- Al0.75Sc0.25N (wurtzite), Y content 8.33% of cation sites, (0001) film, in-plane biaxial strain +3%, a single quasi-random Al32Sc12Y4N48 configuration: r2SCAN+rVV10 (remark: this method missed its lab check) kt² 30.7 %
- amorphous InGaZnO_x (In/Ga/Zn molar ratio 1/2/1), Zn atom (neighbours O at 1.92, 1.94 and 2.01 Å; H at 1.67 Å; nearest metal Zn at 2.98 Å; 1.67 Å from the defect) at interstitial H (charge -1; as H on metal; nearest metals Zn at 1.7 Å, Ga at 1.9 Å, Zn at 2.6 Å, Ga at 2.9 Å and In at 3.0 Å): r2SCAN ΔSCF (remark: not checked against measurements; a learned potential made the glass; usually not the lowest form at this charge; includes a lasting rearrangement of the glass; without the cell's charged background, about 0.2 eV higher per unit of positive charge) XPS chemical shift ΔEb of the Zn 2p level relative to its mean in the defect-free film -0.33 eV
- single Co atom adsorbed on clean GaAs(110): r2SCAN+rVV10 (remark: this method missed its lab check on metal adatoms; it lies within the top layers, so is no ordinary adatom) Eb of the adatom relative to the free atom (negative = bound) -3.065 eV
- LuB4 (P4/mbm), r2SCAN-optimized geometry: r2SCAN + SOC + Boltzmann transport with a constant mean free path (remark: the same calculation in r2SCAN missed its lab check; so anisotropic that a polycrystal's value can lie far from the mean) ordinary Hall coefficient R0 at 295 K in a weak field parallel to a (negative for electron-like carriers) -1.68 ×10⁻¹⁰ m³/C, initial slope dρ_H/dB of the ordinary Hall resistivity at 295 K for B ∥ c (negative if electron-like) -11.5 ×10⁻¹⁰ m³/C, ordinary Hall effect (OHE) coefficient averaged over orientations at 295 K (weak field, negative for electrons) -4.93 ×10⁻¹⁰ m³/C
- wurtzite ZnO, F-for-O substitution adjacent to a Zn-site vacancy, charge +1, spin 1, about Cs symmetry, nucleus: Zn with 4 O at 1.94 to 2.01 Å, 2.01 Å from the atom with the most spin, mean of 2 alike, the lower in isotropic coupling's size of 2 such: r2SCAN on HSE06 geometries (remark: the isotropic part lacks core polarization) ⁶⁷Zn isotropic hyperfine interaction A_iso -10.1 MHz, Zn-67 anisotropic HFCC A_dip (A∥ = A_iso + 2A_dip) 1.32 MHz
- sinoite (Si2N2O), B-for-Si substitution adjacent to a N-site vacancy, charge -1, spin 1/2, about C1 symmetry, nucleus: Si with 1 O at 1.68 Å, 2 N at 1.81 to 1.83 Å and 1 Si at 2.48 Å, 2.92 Å from the atom with the most spin: PBEsol on HSE06 geometries (remark: this charge is never the stable one) integrated spin magnetization in the atom's Voronoi volume 0.229 electrons
- amorphous In-Ga-Zn oxide (In:Ga:Zn = 1:1:4), O atom (bonded to 1 In and 3 Zn at 1.97 to 2.42 Å), defect-free, quenched sample 1: r²SCAN (remark: such values missed their lab check; a learned potential made the glass) ¹⁷O quadrupolar coupling constant C_Q -2.68 MHz, η (EFG) 0.71
- clean (0001) surface of ruthenium, reaction Ru(tmm)(CO)3 → C7H5O3Ru* + H* (by C-H scission; Ru(tmm)(CO)3 = tricarbonyl(trimethylenemethane)ruthenium) at a full inhibitor layer of ethanethiol (bound by EtSH → C2H5S* + ½ H2; 6.3 per nm²), A = 1.57 nm² per cell: rev-vdW-DF2//r2SCAN+rVV10 (remark: not checked against measurements; the inhibitors move aside, over an unknown barrier) ΔE, separated reactants → adsorbed products 2.15 eV